DFT results

Within DFT-PBEsol, monoclinic Sc5YN6 (space group C2/m) is found to have a volume per atom of 11.7 Å3/atom.